Compound; Case; Theory; CQ(⁶⁹Ga) [MHz]; Spin-up minus spin-down electron count in the atom's Voronoi cell [electrons]
GaN; Mg_Ga–Fe_Ga, charge 0, spin 2, about Cs symmetry, nucleus: Ga with 4 N at 1.94 to 1.99 Å, 3.18 Å from the atom with the most spin, mean of 2 alike; r²SCAN on HSE06 geometries; 13.5; 0.007